First-principles data

Compound, Space group, Case, Method, Remark, Result
bare Mo(110), -, "C atom (bonded to 3 H and N; one of 2 alike) of intact adsorbed 1,3-dimethylimidazol-2-ylidene, coverage 0.89 per nm²", PBEsol ΔSCF on r2SCAN+rVV10 geometries, not checked against measurements, "core-level C 1s binding-energy shift (relative to C bonded to 3 H and N in gaseous IMe, after adding the adsorbate-free surface's work function) -0.98 eV"
"Ce-substituted Pca2₁ Hf0.5Zr0.5O2, 6.25% of cation sites", -, "(001) layer biaxially strained by +3%, one Hf15Zr15Ce2O64 quasirandom cell, no configurational averaging", DFT-r2SCAN, not checked against measurements, one third of the trace of the static dielectric tensor at fixed strain 30.4; out-of-plane static dielectric constant at fixed strain 32.0; average high-frequency dielectric constant ε∞ 4.98; static k value along the long a-axis at fixed strain 22.2; static dielectric constant along b at fixed strain 37.0; clamped static relative permittivity along the polar axis c 32.0
"Ti-substituted Pca2₁ HfO2, 9.38% of cation sites", -, "zero pressure, one Hf29Ti3O64 SQS", DFT-r2SCAN, not checked against measurements, a-axis lattice constant 5.252 Å; b 5.002 Å; c-axis length 5.043 Å
amorphous indium gallium zinc oxide with an atomic ratio of In:Ga:Zn = 1:3:2, -, "Ga atom (bonded to 4 O at 1.86 to 1.89 Å), defect-free, melt-quenched sample 7", HSE06 on r2SCAN geometries, such values missed their lab check; a learned potential made the glass, ⁷¹Ga C_Q -12.0 MHz
gas-phase reaction BiMe2(tBu) → BiMe2 + tBu, -, -, a collision-limit estimate on CCSD(T)//PBE0-D3(BJ), not checked against measurements, "log10(k∞,max/s⁻¹) at 200 °C -1.4; log10(k∞,max/s⁻¹) at 300 °C 2.3; log10(k∞,max/s⁻¹) at 400 °C 4.8"
polar o-ZrO2 with 6.25% of the cations replaced by La and 1.56% of the O sites left vacant as compensation, -, "biaxially strained (-3%) (001) film, one Zr30La2O63 special quasi-random supercell, monodomain state, direction 1 the long axis and direction 3 the polar axis, with P measured from fluorite", DFT-r2SCAN, not checked against measurements; functionals disagree widely, "effective d33 of a film clamped by its substrate, along the film normal -0.63 pm/V"
zirconium trialuminide, "Pm-3m, No. 221", interstitial aluminum, r2SCAN + dilute-defect thermodynamics, not checked against measurements, effective E_f of the defect in stoichiometric material at low T 3.45 eV
"NH2/NH-terminated β-Si3N4(0001) (6.0 NH2 nm⁻², 6.0 NH nm⁻²)", -, "reaction N-H* + SiMe3(NHSiMe3) → N-SiMe3* + SiMe3(NH2) (first ligand exchange), in-plane supercell area 1.50 nm²", r2SCAN+rVV10, this method missed its lab check on barriers, "Ea from the adsorbed state 2.10 eV; TS energy vs. separated reactants 1.46 eV; energy barrier of the reverse surface reaction, from adsorbed products 2.14 eV; overall activation energy, largest rise from any state to a later one, with desorption included 2.10 eV"